(110) Ca3Ni4Si4 surface (I-43m), terminated by a half-occupied layer of Ca over Si
functional: r2SCAN
tensile surface stress averaged over directions: 1.4 N/m